Formula & Symmetry & System & Functional & Remark & Defect formation energy [eV] \\
\hline
CsCr5Se8 & C2/m & neutral Se vacancy (site 4 of 4), 28-atom cell, from the pure elements & DFT (PBEsol) & doubtful: it relaxed to a cell whose proportions differ from the given one's by over 8% & 2.48 \\
Mo4TaS10 & Cm, no. 8 & neutral vacant S site (Va_S) (site 7 of 10), 30-atom simulation cell, with respect to the elemental phases & r²SCAN+SOC & doubtful: it includes the strain energy of another functional's geometry & 2.96 \\